1. 5-atom Sb cluster on the bare RuAl(110) surface, lowest flat-lying form: DFT-PBEsol minimum Sb–Sb distance within the cluster 3.29 Å, distance to the nearest surface Ru atom 2.58 Å, overall charge state of the cluster from Bader charge analysis 0.05 e, Hirshfeld net spin population N↑ − N↓ of the cluster 0.0 Bohr magnetons, energy to detach the cluster from the support with its shape held frozen (positive if bound) 17.73 eV
2. adsorbed Sb cluster of size n = 4 on Ag(111), lowest heaped or upright form: r2SCAN+rVV10 minimum Sb–Sb distance within the cluster 2.91 Å, distance to the nearest surface Ag atom 3.02 Å, overall charge state of the cluster from Bader charge analysis 0.23 e, Hirshfeld net spin population N↑ − N↓ of the cluster 0.0 Bohr magnetons, energy to detach the cluster from the support with its shape held frozen (positive if bound) 1.98 eV